Calculated properties

One impact of a neutral 25 eV Ar atom on Si(100)-(2×1), with one Cl on each dimer atom (incident along the normal, on a line that passes 0.51 Å from Cl 1.9 Å above the top and 0.27 Å from Si at the top, slab at 0 K, depths below the host's highest atom, negative above it) was studied in r²SCAN molecular dynamics (remark: one trajectory, not a mean), where its projectile depth d(t = 1.2 fs) equals -5.56 Å, its projectile depth d(t = 7.1 fs) equals -4.91 Å, its projectile depth d(t = 13.1 fs) equals -4.26 Å, its projectile depth d(t = 19.4 fs) equals -3.62 Å, its projectile depth d(t = 24.1 fs) equals -3.25 Å and its projectile depth d(t = 29.8 fs) equals -3.00 Å.
the Al-terminated γ-TiAl(110) surface reaction TiF₄* + Al(CH₃CH(CH₂)CH₃)3* → TiF₃* + Al(CH₃CH(CH₂)CH₃)3F* was studied in optB88-vdW//rev-vdW-DF2 (remark: the same calculation in rev-vdW-DF2 missed its lab check; a lower path, on which other bonds change too, may exist; a much lower path may exist; further bonds break past the saddle), where its activation barrier with respect to the separately adsorbed reactants equals 2.07 eV.
Within HSE06, nitrogen on the fluorine site in trigonal FOY is found to have a dNN(N–O) at q = +1 of 1.39 Å, a magnitude of the N displacement from its lattice site for defect charge +1 of 1.24 Å, a dNN(N–Y) at q = -1 of 2.33 Å, a magnitude of the N displacement from its lattice site for defect charge -1 of 0.02 Å, a dNN(N–Y) at q = -2 of 2.21 Å and a magnitude of the N displacement from its lattice site for defect charge -2 of 0.04 Å.
The reaction N-H* + N-Hf(NH2)3* → (N)2Hf(NH2)2* + NH3 (condensation; following N-H* + HfCl4 → N-HfCl3* + HCl and then N-HfCl3* + NH3 → N-HfCl2(NH2)* + HCl and then N-HfCl2(NH2)* + NH3 → N-HfCl(NH2)2* + HCl and then N-HfCl(NH2)2* + NH3 → N-Hf(NH2)3* + HCl; the grafted Hf is bonded to one N and two NH2 of the surface) on β-Si₃N₄(0001), surface coverage 6.0 NH₂ nm⁻² and 6.0 NH nm⁻² (1.50 nm² cell) was studied in HSE06-D3(BJ)//r²SCAN+rVV10 (remark: not checked against measurements), where its ΔE‡ equals 0.32 eV, its backward barrier from the adsorbed products equals 0.69 eV and its ΔE‡_overall, largest rise from any state to a subsequent one, desorption step included equals 0.35 eV.
the gas-phase ion-pair formation e⁻ + AlH2(OEt) → AlH(OEt)⁺ + H⁻ + e⁻ was studied in CCSD(T)//ωB97X-D3(BJ) (remark: not checked against measurements), where its thermochemical reaction threshold ΔE(0 K) equals 9.60 eV.
inward diffusion of O at the Cu(100) surface (1.7 O atoms/nm², from its most stable site up to 2.15 Å deep to that 2.15 to 4.3 Å deep) was studied in r²SCAN+rVV10 + harmonic transition-state theory on rescaled rev-vdW-DF2 geometries and vibrations, where its log₁₀(k/s⁻¹) at 200 °C equals 9.3, its log₁₀(k/s⁻¹) at 300 °C equals 9.9 and its log₁₀(k/s⁻¹) at 400 °C equals 10.4.
An H atom (of a hydroxyl; nearest O at 0.969 and 2.28 Å; its O has In at 2.22 Å (which has 5 O), In at 2.25 Å (6 O), In at 2.30 Å (5 O)) at interstitial H (charge +1; as a hydroxyl; nearest metals In at 2.6 Å, In at 2.7 Å, In at 2.7 Å, Zn at 2.7 Å and Zn at 3.6 Å) in low-density a-InGaZnO₄ model with ρ = 5.24 g·cm⁻³ was studied in LAK on r²SCAN geometries (remark: such values missed their lab check, which had only other elements; a learned potential made the glass), where its ²H quadrupole coupling C_Q (eQV_zz/h) equals 0.292 MHz and its ηQ equals 0.04.
Within ωB97M-V//ωB97X-D3(BJ), gaseous Co(CO)(NO)(PH3) (name: carbonyl(nitrosyl)(phosphine)cobalt) (remark: spin-contaminated; not a one-electron transition, so may not be a spectrum's first strong band) is found to have a change in cation energy upon geometry optimization from the neutral structure of -0.44 eV.
Within r²SCAN+rVV10, polar orthorhombic (Pca21) HfO2 with Y on 3.12% of the cation sites and Nb on 3.12% of the cation sites (stress-free, one quasi-random Hf30YNbO64 cell, lowest unconstrained path found for polarization reversal in 32 formula units) (remark: not checked against measurements) is found to have a polarization reversal barrier of 58.0 meV per formula unit.
wurtzite Al₀.₈₃Sc₀.₁₇N with 16.7% Y on the cation sublattice (stress-free, one quasi-random Al32Sc8Y8N48 cell, lowest unconstrained path found for polarization reversal in 48 formula units) was studied in r²SCAN+rVV10 (remark: not checked against measurements), where its polarization reversal barrier equals 46.3 meV per formula unit.
wurtzite GaN with Be on 25% of the cation sites and Sn on 25% of the cation sites (stress-free, one quasi-random Ga24Be12Sn12N48 cell) was studied in r²SCAN+rVV10 (remark: not checked against measurements), where its a equals 3.176 Å and its lattice constant c equals 5.135 Å.
Within HSE06 ΔSCF on r²SCAN+rVV10 geometries, a surface O atom (bonded to H and Si, and to Hf of the adsorbate; level with the adsorbate-free surface's top heavy atom) beside the adsorbed product of the step O-HfCl3* + O → O-HfOCl2* + Cl (earlier: HfCl4 binds at O-H and loses Cl as HCl) on hydroxylated α-cristobalite SiO₂(101) (single silanols, 4.9 OH/nm²) (coverage 0.61 per nm²) (remark: its lab check passed, but had no case like this; the product may have lower forms) is found to have an O 1s BE (vs. E_vac of the adsorbate-free surface, one-point calibration to experiment) of 539.98 eV and an O 1s relative binding energy (substrate line set to zero) of 2.03 eV.
gaseous TaCl4(OiPr)⁻ (doublet, anion of: tetrachloro(isopropoxo)tantalum) was studied in ωB97X-D3(BJ), where its Ta Hirshfeld charge equals 0.48 e, its least positive chlorine partial atomic charge (Hirshfeld) equals -0.36 e, its maximum Hirshfeld partial charge among the Cl atoms equals -0.29 e, its Hirshfeld charge on the isopropoxide ligand equals -0.20 e, its Hirshfeld atomic spin population of tantalum equals 0.78 and its lowest Hirshfeld spin population among the chlorine atoms equals 0.05.
A metal with a share of the trapped electrons at an O vacancy holding one H (charge -1; with two electrons trapped on metals) in amorphous mixed oxide of indium, gallium and zinc in the atomic proportions 4:2:3 was studied in HSE06 ΔSCF on r²SCAN geometries (remark: not checked against measurements; a learned potential made the glass; most sites may ionize in a larger cell; some sites include a lasting rearrangement of the glass; most sites are probably less stable than at charge +1), where its site-to-site variation (1σ) in the In 3d core-level shift across the 18 sites where the atom in question is In equals 0.32 eV.
the loss of CO from Mo(CO)₃(NH₃) to give Mo(CO)₂(NH₃) in the gas phase was studied in ωB97M-V//ωB97X-D3(BJ) (remark: not checked against measurements; far from the other functionals; a ground state's spin is unsure), where its bond dissociation energy at 0 K equals 2.39 eV.
Within PBEsol + spin-orbit coupling + Landauer transport, the hcp Ru(0001) / D022 Al3Ta(112) junction (listed from the bottom up, matched at 13:3 surface cells, strained by up to 2%, each crystal's close-packed rows turned from the last one's by 21°) (remark: the same calculation in r2SCAN missed its lab check on sharp joins of pure metals; an idealized interface; sensitive to the cell, as the crystal has few channels) is found to have a resistance–area product (RA) of 8.77 fΩ m², a mean probability of electron backscattering into the lower Ru for incidence from that side of 95.6 %, a R̄ for electrons incident from the upper Al₃Ta of 30.9 % and an area-normalized Landauer conductance of 0.07209 ×10¹⁵ S/m².